DFT results

O(Al)2 dangling-bond defect near the a-Al₂O₃/ML-MoS₂ interface, 1.6 Å into the amorphous Al2O3 from interface 1, total charge 0, reaction: O-H + H′2 → O-H′ + HH′
functional: r²SCAN+rVV10
remark: one path at one site in one model; an end point may not be fully relaxed; more than one step, with one saddle converged; the path dips below its start; not checked against measurements
energy barrier from the initial state to the transition state: 1.51 eV

hydroxylated wurtzite ZnO(0001) with 5.6 bridging OH/nm², reaction O-ZnMe* + H2O → O-Zn(OH)* + CH4 (co-reactant's ligand exchange; following O-H* + ZnMe2 → O-ZnMe* + CH4; the grafted Zn is bonded to one O and one OH of the surface), cell cross-section 1.08 nm² parallel to the surface
functional: transition-state theory on ωB97M-V//r²SCAN+rVV10
remark: r2SCAN+rVV10 missed its lab check on barriers; a lower path may exist; the barrier may be largely the molecule's release from another site; the polar slab has an unscreened field
log10 of the gas-surface reaction rate in s⁻¹ per free site at a reactant gas pressure of 1 Torr and 200 °C: -1.8
log10 of the gas-surface reaction rate in s⁻¹ per free site at a reactant gas pressure of 1 Torr and 300 °C: -1.3
log10 of the gas-surface reaction rate in s⁻¹ per free site at a reactant gas pressure of 1 Torr and 400 °C: -0.9
log₁₀ of the first-order rate constant for reaction from the adsorbed state, in s⁻¹, at 100 °C: -4.9
log₁₀ of the first-order rate constant for reaction from the adsorbed state, in s⁻¹, at 200 °C: -1.2
log₁₀ of the first-order rate constant for reaction from the adsorbed state, in s⁻¹, at 300 °C: 1.3

amorphous Si₃N₄ with surface NH₂ (4.3 nm⁻²) and NH (4.3 nm⁻²), band of the Si-N stretch of NH bonded to Hf and Si (one mode per cell) at the reacting site after the step N-H* + Hf(NMe2)4 → N-Hf(NMe2)3* + HNMe2, cell covering 1.2 square nanometres
functional: PBEsol
remark: not checked against measurements; one small patch, and a learned potential made the glass; the product may have lower forms; rough, from few k-points
IR intensity per cell summed over both in-plane directions: 240 km/mol

nitrogen at the coincidence-lattice interface between the (111) face of Cu and the (0001) face of Ti, solute coverage 1 atom per 0.66 nm², 4:3 coincidence cell, 30° rotation, Ti strained -0.6% and -0.6%
functional: RPBE
remark: not checked against measurements; an idealized interface, with no sites tried inside the Ti; a lower, rearranged form isn't counted
minimum segregation energy over all sites, relative to an interstitial site in bulk Cu (negative if bound): -3.96 eV